Calculated properties

chalcopyrite AgAlSe2 | r²SCAN+rVV10 | computed EP at the smallest direct gap: 2.64 eV | computed absorption onset relative to the band gap: 0.25 eV
K3Ag3As2 (R-3m) | r2SCAN | computed EP at the smallest direct gap: 3.75 eV
KICl2 (P63/mmc), gap: HSE06, wavelength: 589, thickness: 500 | PBE | computed EP at the smallest direct gap: 0.00 eV
AgAlSn2P4 (I-4) | r²SCAN+rVV10 | computed EP at the smallest direct gap: 4.46 eV
chalcopyrite ZnSnAs2 | r2SCAN | computed EP at the smallest direct gap: 14.35 eV | computed absorption onset relative to the band gap: 0.20 eV
monoclinic InSe | r²SCAN+rVV10 | computed EP at the smallest direct gap: 2.97 eV | computed absorption onset relative to the band gap: 0.31 eV
GeS (Cmc21) | r²SCAN+rVV10 | computed EP at the smallest direct gap: 1.93 eV
LiYSe2 (R-3m) | r²SCAN+rVV10 | computed EP at the smallest direct gap: 2.31 eV
ordered KMg0.5Zn0.5P (Ibam) | r²SCAN+rVV10 | computed EP at the smallest direct gap: 0.00 eV | computed absorption onset relative to the band gap: 0.47 eV
gamma-GaSe | r2SCAN | computed EP at the smallest direct gap: 3.13 eV | computed absorption onset relative to the band gap: 0.74 eV
LuZnPO (R-3m) | r2SCAN | computed EP at the smallest direct gap: 0.01 eV | computed absorption onset relative to the band gap: 1.10 eV
K2SnTe5 (I4/mcm) | r²SCAN+rVV10 | computed EP at the smallest direct gap: 0.00 eV